First-principles data

At the LDA level, W3PN2 (R32, No. 155) (remark: doubtful: the cell and its end members may not have kept one structure) shows an E_mix (ref. WN and WP, both P-6m2) of 272.7 meV/atom.